Simulation summary

Compound, Space group, Theory, "Calculated smallest direct band-gap energy Eg,dir [eV]"
SrSc2O4, Pnma, HSE06 hybrid DFT, 5.15